{"compound": "SrPd₂InSi", "space_group": "P4/nmm", "system": "(100) surface, slab thickness = 8.7 Å", "method": "r2SCAN+SOC", "work function [eV]": 3.60}